Calculated properties

Calculations on the H(i)^× defect in WSiC2 in P6_3mc, hexagonal (32-atom cell) with DFT (PBE) yield a maximum atomic displacement in the host lattice of 0.073 Å.
With PBE+D3(BJ), we obtain for the Se(i)^× defect in elemental selenium in P3_121, trigonal (27-atom cell) a maximum atomic displacement in the host lattice of 1.142 Å.
With DFT (PBEsol), we obtain for the Mg(i)^× defect in MgZnO2 in P3m1, trigonal (36-atom cell) a maximum atomic displacement in the host lattice of 2.625 Å.
Calculations on the O(i)^× defect in palladium diarsenide in Pa-3, cubic (24-atom cell) with DFT-LDA yield a maximum atomic displacement in the host lattice of 0.484 Å.